Calculations on a Si–vacancy defect pair ($\mathrm{Si_{Hf}}$–$\mathrm{V_{O}}$) in polar orthorhombic hafnium(IV) oxide in Pca2$_1$ (charge -1, spin 1/2, on the O site with 3 Hf at a mean 2.10 Å, about C1 symmetry, nucleus: O with 1 Si at 1.74 Å and 2 Hf at 2.07 to 2.20 Å, 1.74 Å from the atom with the most spin) with DD-PBE0 on HSE06 geometries (remark: the electron may be partly the host's own) yield an isotropic hyperfine interaction with the oxygen-17 nucleus of -6.51 MHz, an axial component of the ¹⁷O hyperfine tensor, (A∥ − A$_{iso}$)/2 of -4.39 MHz, an e²qQ/h for ¹⁷O of -3.58 MHz and a spin-up minus spin-down electron count in the atom's Voronoi cell of 0.040 electrons.
With PBEsol ΔSCF on r2SCAN+rVV10 geometries, we obtain for an Al atom (in AlBr; bonded to Br, and to 3 O of the surface) of the adsorbed product of the step O-H* + O-AlBr2* → (O)2AlBr* + HBr (earlier: AlBr3 monomer binds at O-H and loses Br as HBr) on a-SiO$_2$ (4.1 OH/nm²) (surface coverage 0.69 nm⁻²) (remark: its lab check passed, but had no case like this; one small patch, and a learned potential made the glass; the surface is metastable, as it has a lower form; its calibration, in a metal, may not carry over; the product may have lower forms) an Al 2p3/2 binding energy (referenced to the vacuum level of the adsorbate-free surface, calibrated to one measured line) of 80.67 eV.
Calculations on a S–Zn defect pair ($\mathrm{S_{Si}}$–$\mathrm{Zn_{Si}}$) in diamond cubic elemental silicon (charge +1, spin 1/2, about Cs symmetry, nucleus: Si with 4 Si at 2.35 to 2.36 Å, 3.81 Å from the atom with the most spin, mean of 2 alike, the higher in isotropic coupling's size of 2 such) with HSE06 (remark: probably depends on the cell's size) yield a spin-up minus spin-down electron count in the atom's Voronoi cell of 0.019 electrons, a N$_s$↑ − N$_s$↓ in the atom's PAW sphere of 0.001 electrons and a site-projected net spin of p character (PAW sphere) of 0.009 electrons.